DFT results

A surface Hf atom (bonded to 6 O, and to O of the adsorbate; 1.2 Å below the adsorbate-free surface's top heavy atom) beside intact adsorbed acetic acid on bare m-HfO2(001) surface (coverage 0.95 per nm²) was studied in r2SCAN ΔSCF on r2SCAN+rVV10 geometries (remark: its lab check passed, but had no case like this; the surface is metastable, as it has a lower form; at best metastable, as a reacted form is lower; a bond of the surface opens; less sure for a transition metal in a compound), where its EB(Hf 4f7/2) − EB(substrate Hf 4f7/2) equals 0.11 eV, its initial-state part of BE(Hf 4f7/2) − BE(substrate Hf 4f7/2) equals -0.06 eV and its final-state contribution to the Hf 4f7/2 core-level shift relative to the substrate peak equals 0.17 eV. A Hf atom (in C11H13Hf; bonded to 11 C, and to O of the surface) of the adsorbed product of the step O-H* + HfCp2Me2 → O-Hf(C5H5)2Me* + CH4 on α-cristobalite SiO2(101) surface with 4.9 single silanol groups per nm² (coverage 0.61 per nm²) was studied in r2SCAN ΔSCF on r2SCAN+rVV10 geometries (remark: not checked against measurements; the product may have lower forms; less sure for a transition metal in a compound), where its core-level Hf 4f7/2 binding-energy shift (relative to Hf bonded to 12 C in gaseous HfCp2Me2) equals 0.54 eV, its initial-state part of the Hf 4f7/2 shift (relative to Hf bonded to 12 C in gaseous HfCp2Me2) equals 1.07 eV and its final-state (screening) part of the Hf 4f7/2 shift (relative to Hf bonded to 12 C in gaseous HfCp2Me2) equals -0.53 eV.